Computed values

At the LAK on r2SCAN geometries level, a Ga atom (bonded to 4 O; 3.67 Å from the defect) at an O vacancy (charge +2; the missing O was bonded to 1 In and 2 Ga; nearest metals Ga at 1.9 Å, Ga at 2.0 Å, In at 2.6 Å, In at 3.0 Å and Zn at 3.5 Å) in low-density amorphous structure of InGaZnO4 at 5.24 grams per cubic centimetre (remark: such values missed their lab check; a learned potential made the glass) shows a ⁷¹Ga quadrupole coupling constant (C_Q) of -9.3 MHz. According to DFT (r2SCAN), a Ga atom (bonded to 4 O; 3.99 Å from the defect) at an O vacancy holding one H (charge -1; as H on metal; the missing O was bonded to 2 In and 1 Ga; nearest metals Ga at 1.6 Å, In at 1.9 Å, In at 2.3 Å, In at 3.2 Å and Zn at 3.3 Å) in amorphous oxide with a metal composition of In:Ga:Zn = 1:2:1 (remark: such values missed their lab check; a learned potential made the glass; metals trap two of the electrons, and in HSE06 such forms are almost never as stable as charge +1; the sign means little, as η is near 1) has a ⁷¹Ga quadrupole coupling constant (C_Q) of -15.3 MHz and an EFG tensor asymmetry of 0.97. At the r2SCAN with semicore states level, a Ga atom (bonded to 4 O at 1.80 to 1.88 Å) in amorphous In-Ga-Zn oxide (In:Ga:Zn = 1:1:2) (defect-free, quenched sample 1) (remark: such values missed their lab check; a learned potential made the glass) shows a ⁷¹Ga quadrupole coupling constant (C_Q) of 21.6 MHz. According to r2SCAN with semicore states, a Ga atom (bonded to 5 O at 1.90 to 2.00 Å) in amorphous oxide with a metal composition of In:Ga:Zn = 2:1:1 (defect-free, quenched sample 6) (remark: such values missed their lab check; a learned potential made the glass) has a ⁷¹Ga quadrupole coupling constant (C_Q) of 18.8 MHz.